First-principles data

MnCO3 in R3
functional: r²SCAN+U
ΔEf: -1.8 eV/atom
lab value: MnCO3 (R-3c): formation enthalpy = -1.86 eV/atom (298 K)

CsCr2NS2 in Pmm2
functional: r²SCAN
ΔEf: -1.0 eV/atom

Li4BN2(N3) in P4/mmm
functional: r²SCAN+rVV10
ΔEf: -0.6 eV/atom

KTi2(BO3)3 in P63/m
functional: r²SCANh
ΔEf: -2.8 eV/atom

Na2FeO3 in Fdd2
functional: r²SCAN+U
ΔEf: -1.6 eV/atom

CsLi3Zn2Se4 in I-4m2
functional: r²SCAN
ΔEf: -1.2 eV/atom

ThO in Fm-3m
functional: GGA-PBE
ΔEf: -2.6 eV/atom

Li4V5O8(AsO4)3 in Pm
functional: HSE
ΔEf: -2.1 eV/atom

NiFeS4 in P21/c
functional: GGA-PBE
ΔEf: -0.4 eV/atom

NaMnF3 in Fdd2
functional: r²SCAN+U
ΔEf: -2.9 eV/atom

AgGaSi2As4 in I-4
functional: r²SCAN+rVV10
ΔEf: -0.1 eV/atom

W4ReAlC6 in R-3m, nonmagnetic calculation
functional: r²SCAN
ΔEf: 0.0 eV/atom

BaPtCd in Pnma
functional: r²SCAN
ΔEf: -0.7 eV/atom

IrS2 in Pnma
functional: r²SCAN
ΔEf: -0.4 eV/atom
lab value: IrS2 (orthorhombic, Pnma): formation enthalpy = -133.1 kJ/mol, or -0.4598 eV/atom (298 K)

Ba2Mn2BiAs3 in Imm2
functional: r²SCAN
ΔEf: -0.9 eV/atom

LuRhGe2 in Immm
functional: r²SCAN
ΔEf: -0.8 eV/atom